Calculated properties

Formula  Space group  System  Functional  Result
BeAl2SiP4  Pc  carriers: holes  PBEsol, with HSE06's band energies  hole mobility along the highest-mobility axis (full matrix elements) 230 cm²/Vs; p-type weighted mobility μp(md*/m0)^(3/2) 140 cm²/Vs; τm (holes) 91 fs; thermopower magnitude at a hole density of 10¹⁸ cm⁻³ from the same model 430 μV K⁻¹; ρ_acoustic/ρ_total for holes, to the nearest 5% 15 %; valence-band DOS mass m*_DOS based on HSE06 band energies 0.78 m_e
MgHg2CdGe2Si2P8  P-4, no. 81  carriers: holes  PBEsol, with HSE06's band energies  hole mobility along the highest-mobility axis (full matrix elements) 480 cm²/Vs; in-plane hole mobility (ab plane of a tetragonal, trigonal or hexagonal crystal) 260 cm²/Vs; hole mobility μh along the tetragonal, trigonal or hexagonal c axis 480 cm²/Vs; p-type weighted mobility μp(md*/m0)^(3/2) 84 cm²/Vs; thermopower magnitude at a hole density of 10¹⁸ cm⁻³ from the same model 340 μV K⁻¹; ρ_acoustic/ρ_total for holes, to the nearest 5% 10 %